Q: What does HSE06 hybrid DFT give for NiMnF4 in Cmmm?
A: The mean atomic volume is 12.2 Å3/atom.